Simulation summary

| crystal | space group | functional | result |
|---|---|---|---|
| intermetallic Ba₂MgPd₄In₃ | P4̄m2 | DFT (r2SCAN) | field gradient Vzz (Ba) 2.07 ×10²¹ V/m²; field gradient's asymmetry (Ba) 0.40; quadrupole coupling size (Ba) 11.8 MHz; highest NQR line (Ba) 6.05 MHz; field gradient Vzz (Mg) 1.26 ×10²¹ V/m²; field gradient's asymmetry (Mg) 0.00 |
| intermetallic ScIrZn | Cmcm | DFT (r2SCAN) | field gradient Vzz (Sc) 3.07 ×10²¹ V/m²; field gradient's asymmetry (Sc) 0.05; quadrupole coupling size (Sc) 16.3 MHz; highest NQR line (Sc) 3.50 MHz; field gradient Vzz (Zn) 9.98 ×10²¹ V/m²; field gradient's asymmetry (Zn) 0.19 |